Simulation summary

crystal; symmetry; case; method; remark; result
Pb6S2Se3Te; C2/m; -; GGA-PBEsol; -; "VRH shear modulus G 29.42 GPa; VRH-averaged elastic modulus E 74.45 GPa; polycrystalline Poisson's ratio ν (Hill average) 0.266"
Cu2 Ti1 (1 0 0) surface; Cmcm; 15.7 Å thick film; r2SCAN+D3(BJ)-ATM; -; specific surface energy 2.65 J m⁻²
As1 Si1 Te2 Ti2; P-4m2; -; rVV10; -; bulk modulus 49 GPa
Ge1 La2 Pd4 Sn3; C222; magnesium incorporated on the tin sublattice (4-fold site), sublattice concentration 1/9; BEEF-vdW; -; electronic density of states near the Fermi level (within about 0.4 eV) 0.602 states/eV per atom
La2CuAl6Si4; R-3m; Ca substituting for La, 1 in 8; r2SCAN+SOC; doubtful: it includes the strain energy of another functional's geometry; energy of substitution 0.54 eV
Ti12Ir2CuNi; Fm-3; -; MACE-MPA-0 (machine-learned potential); -; mean atomic volume 15.3 Å³/atom
Fe1 Ga1 Ge1 (0 1 0) surface; Fddd; 8.5 Å thick film; r²SCAN; -; workfunction 4.18 eV
Hg2 Si1 Te4; I-42m; -; HSE06; -; electron effective mass m* 0.13 m_0
V12Mo2SiGe; Fm-3; -; OFR2; -; theoretical band gap Eg 0.00 eV
Au1 Ga5 Te8; P-42m; bismuth incorporated on the tellurium sublattice (next to 1 Au and 2 Ga), doped with 6.25% bismuth; r²SCAN; doubtful: the k-mesh, or the interpolation on it, may be too coarse; average distance from the dopant site to its 3 nearest neighbors 2.728 Å
AuAlS2; P2/c; (010) surface, 10.6 Å film; HSE03; -; ionization potential (IP) 5.76 eV
Ag2 Al1 Fe2 Ga3 Rh8; I4/mmm; -; GGA-PBEsol; -; bulk modulus 209 GPa